Calculations on the (Al_Hf–Al_Hf) defect complex in monoclinic hafnium oxide (net spin 1 μB at charge +1 and 0 μB at charge 0) with DFT (r2SCAN) (remark: the same atoms are lower as another defect; from an extrapolated curve; such values missed their lab check) yield a Franck–Condon relaxation energy in charge state +1 after a vertical transition from charge state 0 of 1.02 eV and a SHR in charge state +1, from the geometry of charge state 0 of 33. Calculations on diplatinum silicide (Pt2Si) (space group I4/mmm, #139) with DFT (r2SCAN) (remark: not checked against measurements) yield a bulk ballistic conductance per unit area along [1-10] at 300 K of 0.539 ×10¹⁵ S/m².